Formula  Symmetry  Functional  Result
Sn2CuIn  P-6m2  r²SCAN+D3(BJ)  density of states N(E) averaged over approximately E_F ± 0.2 eV 0.394 states/eV per atom
ordered In0.5Sc0.5N  #115  DFT (LDA)  enthalpy of formation -1.09 eV per atom